Simulation summary

According to r²SCAN, intermetallic BaIr₂Ga₅ (space group Immm) has a calculated Eg of 0.00 eV.
According to PBEsol+U, barium manganese oxide (Ba₂MnO₃) (space group P-3m1) has a calculated Eg of 1.61 eV.
At the GGA-PBEsol level, F2 O1 Sb2 Sr2 Ti2 (space group I4/mmm) shows a calculated Eg of 0.00 eV.
According to r²SCAN, TiPtSn (space group P63/mmc) has a calculated Eg of 0.00 eV.
According to OFR2, cesium sodium antimonide (CsNa₂Sb) (space group Fm-3m) has a calculated Eg of 0.94 eV.
At the HISS level, C₄H₄N₈ (space group P2₁/c) shows a calculated Eg of 3.87 eV.
At the HSE06 level, Ba1 O6 Ru1 Sr1 Ti1 (space group F-43m) (+4.5% strain along [111], no Poisson relaxation) shows a calculated Eg of 0.00 eV.
According to GLLB-SC, Ge1 O4 Si1 (space group Fdd2) (+1.5% strain applied along the [001] axis) has a calculated Eg of 7.77 eV.
In experiments on unstrained CsBr (CsCl type, Pm-3m), the band gap is 7.3 eV (mostly low-temperature values). According to GW (G0W0 from HSE06), cesium bromide (space group Pm-3m) (lattice fixed to that of TlBr) has a calculated Eg of 7.20 eV.
According to HSE06, molybdenum triselenide (space group P2₁/c) has a calculated Eg of 0.00 eV.
At the HSE06 level, intermetallic W₄AgRhAl₆ (space group P-3m1) shows a calculated Eg of 0.00 eV.
At the TASK level, intermetallic Pt₄CoCuAl₆ (space group I4/mmm) shows a calculated Eg of 0.00 eV.